Calculated properties

Q: What does HSE06//r2SCAN+rVV10 give for initially bare amorphous InGaZnO4, after replacing 0.9 O per nm² by 2 Br each (1.16 nm² cell) (remark: one patch of a glass that a learned potential made)?
A: The highest occupied level of the slab's upper half (relative to vacuum) is -8.02 eV and the lowest unoccupied level of the slab's upper half (relative to vacuum) is -5.09 eV.

Task: estimate the CCSD(T)//ωB97X-D3(BJ) result for gaseous CF2=CH (name: 2,2-difluorovinyl radical).
Answer: adiabatic electron affinity 1.93 eV

Q: What does PBEsol give for the band of the C-H stretch of CH bonded to three Si (one mode per cell) at the reacting site after the step SiH4(g) → SiH3* + H* (at an atom of a step's edge and the lower terrace's nearest (bare Si and bare C); with very narrow terraces) on otherwise H-covered 4H-SiC(000-1) with bilayer steps (2.6 nm² cell) (remark: the product may have lower forms)?
A: The harmonic wavenumber is 2929 cm-1.

Q: What does HSE06 on r2SCAN+rVV10 geometries give for a free-standing (011) film of 8 cation layers cut from polar orthorhombic (Pca21) HfO2 (polar axis c, at -3% biaxial strain, bare) (remark: not checked against measurements; it may have no barrier to the lower form; only metastable)?
A: The vacuum level at the polarization's positive face minus that at its negative face is -1.67 eV.

Q: What does DD-PBE0 give for self-trapped holes (peroxide, charge state +2) in amorphous In-Ga-O (In:Ga = 3:1) (on atoms within a few Å of an O site at the top of the valence band, originally bonded to In at 2.03 Å, In at 2.05 Å, In at 2.21 Å) (remark: a learned potential made the glass; not checked against measurements, and a related check on crystals missed; one site in one model)?
A: The transition level below conduction band (+2/0) is 1.51 eV and the transition level above valence band (+2/0) is 1.50 eV.

Task: estimate the rev-vdW-DF2 on r2SCAN+rVV10 geometries result for the reaction Ta-N + HF → Ta-F + H-N of one molecule with one Ta-N bond in Ta₃N₅ with an amorphous structure (at one 2.11 Å bond picked for a low transition state, with the attacked Ta bonded to 7 N, and the leaving N to 3 Ta at angles of 91° and 138° to the bond) (remark: the same calculation in r2SCAN+rVV10 missed its lab check on reaction energies; a learned potential made the glass; other bonds change too; the search is unsure in glasses with a metal; the molecule splits at another bond first; the attacked bond doesn't fully break).
Answer: reaction energy (from the free gas and the empty glass, negative if favourable) -0.62 eV

Q: What does r2SCAN+rVV10 give for EtSH adsorbed on W(110), with half a layer of O in threefold hollows (2×1) (coverage 0.88 per nm², reacted: split into C2H5S (on W) and H (on W), 1 S-H bond opened) (remark: not checked against measurements; other products may be lower)?
A: The reactive adsorption energy from the gas (negative if exothermic) is -2.60 eV.

Task: estimate the r2SCAN+rVV10 result for a Hf atom (in C8H14HfNO; bonded to O, N and 5 C, and to O of the surface) of the adsorbed product of the step O-Hf(C5H5)(NMe2)2* + MeOH → O-Hf(C5H5)(NMe2)(OMe)* + HNMe2 (earlier: HfCp(NMe2)3 binds at O-H and loses NMe2 as HNMe2) on α-cristobalite SiO2(101) with 4.9 single silanols per nm² (coverage 0.61 per nm²) (remark: the product may have lower forms).
Answer: bond length Hf-O 1.95 Å, bond length Hf-N 2.02 Å, shortest bond length Hf-C 2.49 Å, longest bond length Hf-C 2.54 Å, bond length Hf-O (to the surface) 1.96 Å and height above the adsorbate-free surface's top heavy atom 1.6 Å

Q: What does PBEsol give for As in place of Si at the WSi₂(110) (tetragonal) / TiN(111) (Ti-terminated) coincidence interface (one solute atom per 0.71 nm², matched at 4:9 surface cells, rotated by 0.2°, TiN strained by 1.2% and 0.4%) (remark: the same calculation in r2SCAN missed its lab check; an idealized interface, with no sites tried inside the TiN; the conductor would break within itself first)?
A: The Rice-Wang change in the work of separation per solute atom (negative if embrittling) (solute on the WSi2 fracture surface) is -0.34 eV.

Q: What does r2SCAN on r2SCAN+rVV10 geometries give for two Sc atoms substituting for Al, paired, at the 180° domain wall on (101̄0) in wurtzite AlN (the zigzag inversion boundary IDB*, charge 0, defect at (0.333, 0.667, 0) and (-0.333, 0.333, 0.5) of the non-polar parent's cell, one defect per 93 Å² of wall, wall moving held flat) (remark: not checked against measurements)?
A: The highest overall climb for the wall to pass the defect (easier direction) is 3.258 eV, the highest overall climb for the wall to pass the defect (harder direction) is 3.260 eV and the barrier for the same area of wall without the defect is 3.110 eV.

Task: estimate the detailed balance with unit sticking on r2SCAN+rVV10//rev-vdW-DF2 result for SiHCl3 adsorbed on Rh(211) (remark: the same calculation in rev-vdW-DF2 missed its lab check on binding energies; some starts fell apart, so it may be short-lived; the slab's lower magnetic state isn't used).
Answer: log10 of the desorption rate constant in s⁻¹ (200 °C) 4.4, log10 of the desorption rate constant in s⁻¹ (300 °C) 6.4 and log10 of the desorption rate constant in s⁻¹ (400 °C) 7.7

Q: What does rev-vdW-DF2 give for the dissociation of SiH₃N(C(CH₃)(NCH₃))(CH₃)* into Me-amd* and SiH₃* on Cu(111) (Me-amd: N,N'-dimethylacetamidinate) (remark: it probably has a faster way to split)?
A: The N-Si distance in the transition state (breaking bond) is 2.47 Å, the magnitude of the transition state's imaginary frequency (rigid slab) is 244 cm-1, the net Bader charge on the adsorbate in the transition state is -0.35 e and the zero-point correction to the forward barrier is -0.03 eV.

Q: What does rev-vdW-DF2 give for the reaction Ni(CH2CHCH2)(Cp)* → Ni(cyclo[CCHCHCHCH])(CH2CHCH2)* + H* on Si-terminated NiSi2(111) precovered with 5.2 I per nm² (1.15 nm² cell) (remark: this method missed its lab check on clean surfaces' barriers; the surface itself rearranges; DFT didn't follow the whole path; it binds differently on the clean surface)?
A: The energy of the transition state less that on the clean surface, both relative to the gas is 1.82 eV.

Q: What does r2SCAN+rVV10 give for I41/amd TiO₂ (anatase) as a freestanding (100) slab 8 cation layers thick (in-plane lattice relaxed, with areas as cut, bare) (remark: not checked against measurements)?
A: The lower principal in-plane strain from the bulk's lattice (positive if tensile) is -0.90 %, the higher principal in-plane strain from the bulk's lattice (positive if tensile) is -0.41 % and the energy gained by relaxing the in-plane lattice is 4.2 meV per cation.

Q: What does r2SCAN give for a Zn atom (bonded to 4 O; 3.96 Å from the defect) at an O vacancy (charge 0; the missing O was bonded to 3 Ga; nearest metals Ga at 1.4 Å, Ga at 1.7 Å, Ga at 1.9 Å, Zn at 3.5 Å and Zn at 3.5 Å) in amorphous multicomponent oxide with In, Ga and Zn cations in a mole ratio of 1:3:2 (remark: not checked against measurements; a learned potential made the glass; with the core hole its sign may differ)?
A: The initial-state Zn 1s binding-energy shift (relative to its element's mean in the defect-free film) is -0.33 eV and the initial-state Zn 1s binding-energy shift (relative to the same atom without the defect) is -0.21 eV.

Task: estimate the HSE06 result for C on N's site next to a vacancy of B in BN [F-43m] (in its lowest form at each charge) (remark: not checked against measurements).
Answer: change in formation energy at a hydrostatic volume change of -1.5% (charge 0) 88 meV, change in formation energy at a hydrostatic volume change of +1.5% (charge 0) -98 meV, change in formation energy at -2% biaxial strain in the (001) plane in the most favourable orientation (charge 0) 127 meV, change in formation energy at +2% biaxial strain in the (001) plane in the most favourable orientation (charge 0) -251 meV, change in formation energy at -1% strain under uniaxial stress along [110] in the most favourable orientation (charge 0) 7 meV and change in formation energy at +1% strain under uniaxial stress along [110] in the most favourable orientation (charge 0) -85 meV

Q: What does ωB97M(2)//PBE0-D3(BJ) give for the gas-phase reaction Al(CH3CH(CH2)CH3)2(CH2CHCH2) → AlH(CH3CH(CH2)CH3)(CH2CHCH2) + CH3C(CH2)CH3 (remark: the same calculation in ωB97M-V missed its lab check on main-group barriers; a bond opens before this saddle, over an unknown barrier)?
A: The activation enthalpy at 298 K (one step) is 113.1 kJ/mol.

Q: What does HSE06 + Boltzmann transport with a constant relaxation time give for LaCuSn [P6₃/mmc] (r2SCAN structure) (remark: the same calculation in r2SCAN missed its lab check on Hall coefficients for a constant mean free path; the mean Hall coefficient's sign depends on the scattering that is assumed; so anisotropic that a polycrystal's value can lie far from the mean)?
A: The ordinary weak-field Hall coefficient at 295 K (negative if electron-like) (field along a) is 18.5 ×10⁻¹⁰ m³/C, the ordinary weak-field Hall coefficient at 295 K (negative if electron-like) (field along c) is 25.6 ×10⁻¹⁰ m³/C and the ordinary weak-field Hall coefficient at 295 K (negative if electron-like) (averaged over directions) is 20.9 ×10⁻¹⁰ m³/C.

Q: What does PBEsol + Boltzmann transport with a constant mean free path give for CaPdSn₂ [Cmcm] (r2SCAN structure, axes a < c < b) (remark: the same calculation in r2SCAN missed its lab check; a component's sign depends on the scattering that is assumed)?
A: The ordinary weak-field Hall coefficient at 295 K (negative if electron-like) (field along a) is -1.26 ×10⁻¹⁰ m³/C, the ordinary weak-field Hall coefficient at 295 K (negative if electron-like) (field along b) is 4.05 ×10⁻¹⁰ m³/C, the ordinary weak-field Hall coefficient at 295 K (negative if electron-like) (field along c) is 2.30 ×10⁻¹⁰ m³/C and the ordinary weak-field Hall coefficient at 295 K (negative if electron-like) (averaged over directions) is 1.70 ×10⁻¹⁰ m³/C.

Q: What does r2SCAN+rVV10 give for the reaction HfCp(NMe2)3 → C11H22HfN3* + H* (by C-H scission; HfCp(NMe2)3 = (cyclopentadienyl)tris(dimethylamido)hafnium) at a full inhibitor layer of ethanethiol (bound by EtSH → C2H5S* + ½ H2; 6.3 per nm²) on clean Ru(0001) surface (1.57 nm² cell) (remark: an unconfirmed saddle)?
A: The reacting C-H distance at the transition state is 1.79 Å, the reacting H-Ru distance at the transition state is 1.86 Å and the reacting C-Ru distance at the transition state is 3.64 Å.

Q: What does r2SCAN give for the O self-interstitial (Oᵢ) in bixbyite In₂O₃ (charge +1, C1 symmetry, local vibrational mode: the only one, mainly a stretch of O-O) (remark: its lab check passed, but had no case like this)?
A: The isotope shift of the harmonic wavenumber (¹⁸O in place of ¹⁶O at the defect's O) is -29.4 cm-1 and the isotope shift of the harmonic wavenumber (¹⁸O in place of ¹⁶O at an O 1.36 Å from the defect's O) is -28.8 cm-1.

Task: estimate the HSE06 result for La–Al co-doped polar o-phase ZrO₂ (Pca2_1) with La on 3.12% and Al on 3.12% of cation sites, compensated by vacancies on 1.56% of O sites (stress-free, one quasi-random Zr30LaAlO63 cell, single domain, axis 1 the long one and 3 along the polarization as counted from fluorite) (remark: not checked against measurements).
Answer: elastic constant C11 335 GPa, elastic constant C22 358 GPa, elastic constant C33 359 GPa, elastic constant C23 115 GPa, elastic constant C13 95 GPa and elastic constant C12 124 GPa

Q: What does harmonic transition-state theory on RPBE//rev-vdW-DF2 give for the surface reaction SiH₄(a) → SiH₃(a) + H(a) on the Si termination of hexagonal MoSi₂(101̄1) (remark: the saddle is mainly another motion than the bond's breaking; the reactant is unbound in this method, so this means little)?
A: The log10 of the forward rate constant in s⁻¹ (200 °C) is 7.6, the log10 of the forward rate constant in s⁻¹ (300 °C) is 8.3 and the log10 of the forward rate constant in s⁻¹ (400 °C) is 8.8.

Task: estimate the optB86b-vdW result for a bilayer of α-In2Se3-type Ga2Se3 (fourfold side up) on α-In2Se3-type Ga2Se3 (fourfold side down) sliding from AbBcA BaCcB to AbBcA CbAaC stacking (sites lettered from the bottom, anions in capitals) (remark: not checked against measurements; sensitive to the choice of valence shells).
Answer: energy of a shear domain wall (Frenkel-Kontorova model) 0.655 eV/nm, energy of a tensile domain wall (Frenkel-Kontorova model) 1.235 eV/nm and width of a tensile domain wall (Frenkel-Kontorova model) 6.64 nm

Task: estimate the LAK ΔSCF on r2SCAN geometries result for an O atom (neighbours Ga at 1.82 Å (which has 4 O), Zn at 1.95 Å (4 O), In at 2.23 Å (5 O)) in amorphous multicomponent oxide with In, Ga and Zn cations in a mole ratio of 4:2:3 (defect-free, quenched sample 2) (remark: not checked against measurements; a learned potential made the glass).
Answer: core-level O 1s binding-energy shift (relative to its element's mean in the defect-free film) -0.02 eV

Task: estimate the r2SCAN+rVV10 result for the reaction La-O + HF → La-F + H-O of one molecule with one La-O bond in La₂O₃ with an amorphous structure (at one 2.39 Å bond picked as typical, with the attacked La bonded to 6 O, and the leaving O to 4 La at angles of 91°, 99° and 159° to the bond, in the product) (remark: a learned potential made the glass; other bonds change too; the molecule falls apart with no barrier; the attacked bond doesn't fully break).
Answer: distance from the attacked La to the leaving O 2.54 Å, distance from the attacked La to the molecule's F 3.06 Å, distance from the molecule's F to the transferred H 1.74 Å and distance from the leaving O to the transferred H 0.98 Å

Q: What does r2SCAN+rVV10//rev-vdW-DF2 give for ZrI₃ [P6₃/mcm] (remark: not checked against measurements; has imaginary modes)?
A: The harmonic enthalpy of formation at 298 K (from solid Zr and I2 gas at 1 bar) is -1.403 eV/atom.

Q: What does DD-r2SCAN give for Ge on Al's site next to O on N's site in wurtzite AlN [P63mc] (in its lowest form at each charge) (remark: not checked against measurements)?
A: The lowest principal value of the elastic dipole (positive if it expands the crystal) (charge -2, Fermi level at the valence band top) is 9.9 eV, the middle principal value of the elastic dipole (positive if it expands the crystal) (charge -2, Fermi level at the valence band top) is 18.9 eV and the highest principal value of the elastic dipole (positive if it expands the crystal) (charge -2, Fermi level at the valence band top) is 27.3 eV.

Q: What does r2SCAN+rVV10 give for Mn at the coincidence interface between Cu(111) and bilayer graphene (substituting on the most compressed Cu site, one solute atom per 0.66 nm², matched at 12:13 surface cells, rotated by 16.1°, graphene strained by -1.5% and -1.5%) (remark: not checked against measurements; an idealized interface, with no sites tried inside the graphene)?
A: The segregation energy from a substitutional site in bulk Cu (negative if bound) is 0.02 eV.

Task: estimate the r2SCAN+rVV10//rev-vdW-DF2 result for MoO₂(NH₃)Br* decomposition to MoO₂(NH₂)Br* + H* over Mo/N-terminated β-Mo₂N(001) (remark: this method puts whole depositions too far uphill).
Answer: reaction energy (each species adsorbed separately) -1.17 eV

Q: What does r2SCAN on r2SCAN+rVV10 geometries give for one CH4 molecule in organosilicate glass (SiCOH) with two methyl groups to three Si (modelled as Si27C18O45H54) (at one cell's lowest site, centred 2.58 Å from the nearest atom of the undisturbed glass, closest contact H to H 2.34 Å) (remark: not checked against measurements; the glass is a bond-switching model)?
A: The solution energy (from the free gas, negative if bound) is 0.01 eV.

Q: What does PBEsol with a finer k-mesh on r2SCAN+rVV10 geometries give for a wurtzite Al₀.₆₇Sc₀.₃₃N(0001) capacitor with short-circuited Mo(110) electrodes (8 cation planes thick, ordered alloy with zigzag chains of the rarer cation, bcc Mo strained to fit the film, abrupt single-domain model, with 1 N added for each outermost cation at its top interface, at the bottom electrode) (remark: the same calculation in r2SCAN+rVV10 missed its lab check; an electrode reconstructed; includes any change in the interface's bonding)?
A: The change in the electron barrier on polarization switching (pointing away from the electrode minus toward it) is -0.17 eV.